First-principles data

| formula | space group | case | method | remark | formation energy E_f of the defect with charge +4 for a Fermi level at the top of the valence band [eV] | formation energy E_f of the defect with charge +3 for a Fermi level at the top of the valence band [eV] | formation energy E_f of the defect with charge +2 for a Fermi level at the top of the valence band [eV] | formation energy E_f of the defect with charge +1 for a Fermi level at the top of the valence band [eV] | formation energy E_f of the defect with charge 0 for a Fermi level at the top of the valence band [eV] | formation energy E_f of the defect with charge -1 for a Fermi level at the top of the valence band [eV] |
|---|---|---|---|---|---|---|---|---|---|---|
| monoclinic La2O2(SO4) | C2/c | C(O) defect, 8f site at (0.09, 0.37, 0.79), most favorable growth conditions for the defect | r2SCAN with HSE06 band edges | further charges may be stable | -4.90 | -2.62 | -0.91 | 3.17 | 5.53 | 8.50 |